Simulation summary

crystal, symmetry, functional, V/N [Å^3/atom]
Pb₂ZrSnO₆, "Fm3̄m, no. 225", PBE, 14.3
GaTaO4, I41/amd, PBEsol, 11.0
HfTa₂Si₉C₁₂, "P31m, no. 157", PBE, 11.6
europium digermanide (EuGe₂), "P6/mmm, no. 191", MACE-MPA-0 (machine-learned potential), 24.3
ordered TaSe₁.₅S₀.₅, "P3m1, no. 156", PBE+D3(BJ), 20.4
TaAs2, C2/m, PBEsol, 17.7
AlBN₂, "Cm, no. 8", PBEsol, 8.0
SnPb₃Se₄, "Pm3̄m, no. 221", PBE, 29.4
PtCu₂, "Immm, no. 71", PBE, 13.3
HfTaSi₄, "F222, no. 22", SevenNet-l3i5 (machine-learned potential), 15.3
Li₄Na₂HgPb, "P4/mmm, no. 123", PBEsol, 20.5
ordered Ga₀.₅Al₀.₅N, "R3m, no. 160", PBEsol, 10.9